Calculated properties

r2SCAN predicts that a neutral In interstitial in In7AlSb8 (Amm2) (32-atom cell) has a maximum change in position of a host atom of 0.235 Å.
PBEsol gives the point defect H_i× in Si-III (32-site supercell) a maximum change in position of a host atom of 0.143 Å.
r2SCAN predicts that the point defect B_i× in Mg3BN3 (P4/mmm, #123) (56-site supercell) has a maximum change in position of a host atom of 0.726 Å.
r2SCAN predicts that the point defect B_Rh× (14-fold site) in Mg2Rh5CoB2 (P4/mbm, #127) (40-site supercell) has a maximum change in position of a host atom of 1.076 Å.